With r²SCAN, we obtain for an O atom (bonded to 1 In, 1 Ga and 1 Zn; 3.54 Å from the defect) at interstitial H (charge -1; as H on metal; nearest metals Zn at 1.7 Å, In at 1.8 Å, In at 2.4 Å, In at 3.1 Å and Zn at 3.6 Å) in amorphous indium gallium zinc oxide with an atomic ratio of In:Ga:Zn = 2:1:2 (remark: such values missed their lab check; a learned potential made the glass; usually not the lowest form at this charge) an oxygen-17 quadrupolar coupling C_Q of 5.24 MHz and a quadrupolar asymmetry of 0.17.
Calculations on an O atom (bonded to 2 In and 1 Ga at 1.83 to 2.21 Å) in amorphous In-Ga-Zn oxide (In:Ga:Zn = 5:1:3) (defect-free, quenched sample 3) with LAK on r2SCAN geometries (remark: such values missed their lab check; a learned potential made the glass) yield an oxygen-17 quadrupolar coupling C_Q of 2.41 MHz.
Calculations on an O atom (bonded to 2 In and 1 Ga; 2.76 Å from the defect) at an O vacancy holding one H (charge -1; as H on metal; the missing O was bonded to 2 In and 1 Ga; nearest metals Ga at 1.7 Å, In at 1.9 Å, Ga at 3.3 Å, Zn at 3.6 Å and In at 3.7 Å) in amorphous InGaZnO4 of low density (4.75 g/cm³) with r²SCAN (remark: such values missed their lab check; a learned potential made the glass; it may ionize in a larger cell; metals trap two of the electrons, and in HSE06 such forms are almost never as stable as charge +1) yield an oxygen-17 quadrupolar coupling C_Q of 5.33 MHz and a quadrupolar asymmetry of 0.36.
With r²SCAN, we obtain for an O atom (neighbours Ga at 1.89 Å (which has 3 O), Zn at 1.98 Å (4 O), Zn at 2.06 Å (5 O), Zn at 2.08 Å (5 O); 2.72 Å from the defect) at an O vacancy (charge 0; the missing O was bonded to 3 Ga; nearest metals Ga at 1.4 Å, Ga at 1.6 Å, Ga at 3.3 Å, Zn at 3.3 Å and Zn at 3.3 Å) in amorphous indium gallium zinc oxide with an atomic ratio of In:Ga:Zn = 1:3:2 (remark: such values missed their lab check; a learned potential made the glass) an oxygen-17 quadrupolar coupling C_Q of 3.16 MHz and a quadrupolar asymmetry of 0.28.
Calculations on an O atom (bonded to 1 Ga and 2 Zn; 2.73 Å from the defect) at an O vacancy (charge 0; the missing O was bonded to 2 Ga and 1 Zn; nearest metals Ga at 1.3 Å, Ga at 1.7 Å, Zn at 2.3 Å, Ga at 3.1 Å and Zn at 3.1 Å) in amorphous In-Ga-Zn oxide (In:Ga:Zn = 1:3:6) with HSE06 on r2SCAN geometries (remark: such values missed their lab check; a learned potential made the glass) yield an oxygen-17 quadrupolar coupling C_Q of 5.82 MHz.
Calculations on an O atom (bonded to 2 In and 1 Ga; 1.67 Å from the defect) at an O vacancy holding two H (charge +2; as one H on metal and a hydroxyl; the missing O was bonded to 1 In and 3 Ga; nearest metals Ga at 1.9 Å, Ga at 2.2 Å, Ga at 2.3 Å, In at 2.5 Å and Ga at 3.6 Å) in amorphous In-Ga-O with In:Ga = 1:5 with HSE06 on r2SCAN geometries (remark: such values missed their lab check; a learned potential made the glass) yield an oxygen-17 quadrupolar coupling C_Q of 4.34 MHz.
Calculations on an O atom (bonded to 4 Zn; 3.17 Å from the defect) at interstitial H (charge -1; as H on metal; nearest metals Zn at 1.6 Å, Zn at 2.7 Å, Zn at 2.8 Å, Zn at 3.0 Å and Zn at 3.2 Å) in amorphous Ga-Zn-O with Ga:Zn = 1:5 with LAK on r2SCAN geometries (remark: such values missed their lab check; a learned potential made the glass; usually not the lowest form at this charge; includes a lasting rearrangement of the glass) yield an oxygen-17 quadrupolar coupling C_Q of -1.29 MHz.
With LAK on r2SCAN geometries, we obtain for an O atom (bonded to 1 Ga and 3 Zn; 3.97 Å from the defect) at interstitial H (charge -1; as H on metal; nearest metals In at 1.8 Å, Ga at 2.4 Å, Zn at 2.6 Å, Zn at 2.7 Å and Ga at 3.3 Å) in amorphous indium gallium zinc oxide with an atomic ratio of In:Ga:Zn = 1:1:4 (remark: such values missed their lab check; a learned potential made the glass; usually not the lowest form at this charge) an oxygen-17 quadrupolar coupling C_Q of -2.26 MHz.
Calculations on an O atom (bonded to 3 In and 1 Ga; 3.20 Å from the defect) at interstitial H (charge -1; as a hydroxyl; nearest metals Zn at 2.5 Å, Ga at 2.5 Å, Zn at 2.5 Å, In at 2.6 Å and In at 2.8 Å) in amorphous indium gallium zinc oxide with an atomic ratio of In:Ga:Zn = 3:1:1 with r²SCAN (remark: such values missed their lab check; a learned potential made the glass; it may ionize in a larger cell; metals trap two of the electrons, and in HSE06 such forms are almost never as stable as charge +1; includes a lasting rearrangement of the glass) yield an oxygen-17 quadrupolar coupling C_Q of -2.56 MHz and a quadrupolar asymmetry of 0.88.
Calculations on an O atom (bonded to 1 In, 1 Ga and 1 Zn at 1.91 to 2.26 Å) in amorphous indium gallium zinc oxide with an atomic ratio of In:Ga:Zn = 3:1:2 (defect-free, melt-quenched sample 5) with LAK on r2SCAN geometries (remark: such values missed their lab check; a learned potential made the glass) yield an oxygen-17 quadrupolar coupling C_Q of 3.16 MHz.
With LAK on r2SCAN geometries, we obtain for an O atom (bonded to 4 In at 2.12 to 2.19 Å) in glassy In2O3 (defect-free, melt-quenched sample 3) (remark: such values missed their lab check; a learned potential made the glass) an oxygen-17 quadrupolar coupling C_Q of 1.50 MHz.
With r²SCAN, we obtain for an O atom (bonded to 2 Ga and 2 Zn; 3.75 Å from the defect) at interstitial H (charge -1; as a hydroxyl; nearest metals In at 2.6 Å, In at 2.7 Å, In at 2.8 Å, In at 2.8 Å and Zn at 3.1 Å) in amorphous indium gallium zinc oxide with an atomic ratio of In:Ga:Zn = 4:2:3 (remark: such values missed their lab check; a learned potential made the glass; it may ionize in a larger cell; metals trap two of the electrons, and in HSE06 such forms are almost never as stable as charge +1; includes a lasting rearrangement of the glass) an oxygen-17 quadrupolar coupling C_Q of -2.43 MHz and a quadrupolar asymmetry of 0.45.
Calculations on an O atom (bonded to 2 In and 1 Ga; 2.68 Å from the defect) at interstitial H (charge -1; as a hydroxyl; nearest metals Ga at 2.5 Å, Ga at 2.6 Å, In at 2.8 Å, Ga at 3.1 Å and Ga at 3.1 Å) in amorphous indium gallium zinc oxide with an atomic ratio of In:Ga:Zn = 2:1:1 with LAK on r2SCAN geometries (remark: such values missed their lab check; a learned potential made the glass; it may ionize in a larger cell; metals trap two of the electrons, and in HSE06 such forms are almost never as stable as charge +1; includes a lasting rearrangement of the glass) yield an oxygen-17 quadrupolar coupling C_Q of 4.73 MHz.
Calculations on an O atom (bonded to 4 In; 3.74 Å from the defect) at an O vacancy holding two H (charge 0; as two H on metals; the missing O was bonded to 3 In; nearest metals In at 1.9 Å, In at 2.1 Å, In at 2.1 Å, In at 3.7 Å and In at 3.7 Å) in amorphous In-Ga-O with In:Ga = 3:1 with r²SCAN (remark: such values missed their lab check; a learned potential made the glass) yield an oxygen-17 quadrupolar coupling C_Q of -1.71 MHz and a quadrupolar asymmetry of 0.74.
Calculations on an O atom (bonded to 1 In and 3 Zn; 3.32 Å from the defect) at interstitial H (charge -1; as H on metal; nearest metals In at 1.8 Å, Zn at 2.3 Å, Zn at 2.7 Å, Zn at 2.9 Å and Zn at 3.0 Å) in amorphous In-Zn-O with In:Zn = 1:1 with HSE06 on r2SCAN geometries (remark: such values missed their lab check; a learned potential made the glass; usually not the lowest form at this charge; includes a lasting rearrangement of the glass) yield an oxygen-17 quadrupolar coupling C_Q of 2.62 MHz.
With HSE06 on r2SCAN geometries, we obtain for an O atom (bonded to 2 In, 1 Ga and 1 Zn; to 1 In, 1 Ga and 1 Zn without the defect; 3.63 Å from the defect) at an O vacancy holding one H (charge +1; as H on metal; the missing O was bonded to 1 In, 2 Ga and 1 Zn; nearest metals Ga at 2.0 Å, Ga at 2.2 Å, Zn at 2.2 Å, In at 2.6 Å and Ga at 2.9 Å) in amorphous indium gallium zinc oxide with an atomic ratio of In:Ga:Zn = 2:3:1 (remark: such values missed their lab check; a learned potential made the glass; includes a lasting rearrangement of the glass) an oxygen-17 quadrupolar coupling C_Q of 4.07 MHz.
With LAK on r2SCAN geometries, we obtain for an O atom (of a hydroxyl; neighbours Ga at 1.92 Å (which has 4 O), Ga at 1.99 Å (5 O); H at 0.981 Å; 0.98 Å from the defect) at interstitial H (charge +1; as a hydroxyl; nearest metals Ga at 2.4 Å, Ga at 2.4 Å, Ga at 2.7 Å, Ga at 2.8 Å and Ga at 3.2 Å) in amorphous indium gallium zinc oxide with an atomic ratio of In:Ga:Zn = 1:2:1 (remark: such values missed their lab check; a learned potential made the glass; includes a lasting rearrangement of the glass; the sign means little, as η is near 1) an oxygen-17 quadrupolar coupling C_Q of -6.01 MHz and a quadrupolar asymmetry of 0.99.
Calculations on an O atom (bonded to 2 Ga and 1 Zn at 1.86 to 2.06 Å) in amorphous Ga-Zn-O with Ga:Zn = 2:1 (defect-free, melt-quenched sample 1) with HSE06 on r2SCAN geometries (remark: such values missed their lab check; a learned potential made the glass) yield an oxygen-17 quadrupolar coupling C_Q of 5.33 MHz.
Calculations on an O atom (bonded to 1 In, 2 Ga and 1 Zn at 1.89 to 2.24 Å) in amorphous indium gallium zinc oxide with an atomic ratio of In:Ga:Zn = 3:2:1 (defect-free, melt-quenched sample 2) with r²SCAN (remark: such values missed their lab check; a learned potential made the glass) yield an oxygen-17 quadrupolar coupling C_Q of -1.84 MHz and a quadrupolar asymmetry of 0.82.
Calculations on an O atom (bonded to 3 Ga; 3.22 Å from the defect) at an O vacancy holding one H (charge -1; as H on metal; the missing O was bonded to 3 Ga; nearest metals Ga at 1.7 Å, Ga at 1.9 Å, Ga at 2.3 Å, Ga at 3.4 Å and Ga at 3.6 Å) in glassy Ga2O3 with r²SCAN (remark: such values missed their lab check; a learned potential made the glass; metals trap two of the electrons, and in HSE06 such forms are almost never as stable as charge +1) yield an oxygen-17 quadrupolar coupling C_Q of 4.77 MHz and a quadrupolar asymmetry of 0.20.
Calculations on an O atom (bonded to 1 In and 3 Zn; 3.43 Å from the defect) at interstitial H (charge +1; as a hydroxyl; nearest metals Zn at 2.5 Å, Zn at 2.5 Å, Zn at 2.5 Å, Zn at 2.6 Å and Zn at 2.7 Å) in amorphous In-Zn-O with In:Zn = 1:5 with LAK on r2SCAN geometries (remark: such values missed their lab check; a learned potential made the glass; the sign means little, as η is near 1) yield an oxygen-17 quadrupolar coupling C_Q of 0.91 MHz.
With LAK on r2SCAN geometries, we obtain for an O atom (bonded to 3 In and 1 Zn at 2.04 to 2.18 Å) in amorphous In-Zn-O with In:Zn = 5:1 (defect-free, melt-quenched sample 1) (remark: such values missed their lab check; a learned potential made the glass; the sign means little, as η is near 1) an oxygen-17 quadrupolar coupling C_Q of 0.92 MHz.
With LAK on r2SCAN geometries, we obtain for an O atom (bonded to 2 In, 1 Ga and 1 Zn; to 1 In, 1 Ga and 2 Zn without the defect; 4.00 Å from the defect) at interstitial H (charge -1; as a hydroxyl; nearest metals Zn at 2.4 Å, Zn at 2.5 Å, Zn at 2.5 Å, Ga at 2.7 Å and In at 2.8 Å) in amorphous indium gallium zinc oxide with an atomic ratio of In:Ga:Zn = 5:1:6 (remark: such values missed their lab check; a learned potential made the glass; it may ionize in a larger cell; metals trap two of the electrons, and in HSE06 such forms are almost never as stable as charge +1; includes a lasting rearrangement of the glass; the sign means little, as η is near 1) an oxygen-17 quadrupolar coupling C_Q of 3.28 MHz.
Calculations on an O atom (bonded to 3 In; 3.91 Å from the defect) at an O vacancy holding two H (charge 0; as two H on metals; the missing O was bonded to 2 In and 1 Ga; nearest metals Ga at 1.9 Å, In at 2.1 Å, In at 2.2 Å, Ga at 3.6 Å and In at 3.7 Å) in amorphous In-Ga oxide (In:Ga = 1:1) with HSE06 on r2SCAN geometries (remark: such values missed their lab check; a learned potential made the glass) yield an oxygen-17 quadrupolar coupling C_Q of 6.24 MHz.